{"formula": "(001)-oriented Au5Cu6Zn surface", "sg": "No. 71", "case": "11.8 Å film", "xc": "r2SCAN meta-GGA", "remark": "doubtful", "density of states within about 0.2 eV of the Fermi level [states/eV per atom]": 0.328}
{"formula": "Y4Ni4Ga", "sg": "No. 12", "xc": "HSEsol", "density of states within about 0.4 eV of the Fermi level [states/eV per atom]": 0.616}
{"formula": "Ti2WNb2C5", "sg": "No. 160", "case": "neutral vacant C site (next to 6 Nb), 40-atom cell", "xc": "r2SCAN meta-GGA", "mean outward shift of the defect site's first shell of neighbours [Å]": 0.050, "largest shift of a host atom [Å]": 0.127}
{"formula": "(100)-oriented ScAgGa surface", "sg": "No. 71", "case": "8.9 Å film", "xc": "r2SCAN meta-GGA", "surface energy [J/m²]": 1.4}
{"formula": "Mg2Pd2Ag9Au3", "sg": "No. 38", "xc": "PET-OMat-S (machine-learned potential)", "volume [Å³ per atom]": 17}
{"formula": "(100)-oriented Yb3Co surface", "sg": "No. 62", "case": "7.1 Å film", "xc": "r2SCAN meta-GGA", "remark": "doubtful", "density of states within about 0.2 eV of the Fermi level [states/eV per atom]": 7.880}
{"formula": "Rh3NiB2", "sg": "No. 12", "xc": "PET-OMat-S (machine-learned potential)", "lowest optical phonon at the zone centre (negative if imaginary) [cm⁻¹]": 68.31}
{"formula": "VRhAs", "sg": "Pnma", "case": "(100) surface, 6.0 Å film", "xc": "PET-OMat-S (machine-learned potential)", "surface energy [J/m²]": 1.3}
{"formula": "Mg2Pd3Zn", "sg": "No. 123", "xc": "v2-sregTM", "calculated band gap [eV]": 0.0}
{"formula": "(100)-oriented Ag8Al surface", "sg": "No. 139", "case": "4.3 Å film", "xc": "HSE06 hybrid DFT", "remark": "doubtful", "density of states within about 0.2 eV of the Fermi level [states/eV per atom]": 0.188}
{"formula": "ZnTe", "sg": "No. 166", "xc": "GLLB-SC", "mean electron mass [electron masses]": 0.14, "experiment": "ZnTe (F-43m): electron mass = 0.12 m_e (weighted average over directions)"}
{"formula": "Ti6IrGe2", "sg": "No. 189", "case": "neutral O at an interstitial site, 27-atom cell", "xc": "DFT-LDA", "density of states within about 0.4 eV of the Fermi level [states/eV per atom]": 0.948}
{"formula": "(100)-oriented Cs2RuO2Cl4 surface", "sg": "No. 139", "case": "14.5 Å film", "xc": "PET-MAD-S 1.6 (machine-learned potential)", "surface energy [J/m²]": 0.1}
{"formula": "(11-20)-oriented Pb3SnO6 surface", "sg": "No. 148", "case": "5.9 Å film", "xc": "r2SCAN meta-GGA", "surface energy [J/m²]": 0.6}
{"formula": "(110)-oriented Ta5Ru surface", "sg": "No. 123", "case": "6.8 Å film", "xc": "r2SCAN+SOC", "work function [eV]": 4.7}
{"formula": "(11-20)-oriented Hf2AlN surface", "sg": "No. 166", "case": "4.7 Å film", "xc": "r2SCAN meta-GGA", "mean distance to the nearest neighbour [Å]": 2.304, "distance between the film's outermost nuclei [Å]": 3.103, "shortest distance between two atoms [Å]": 2.082}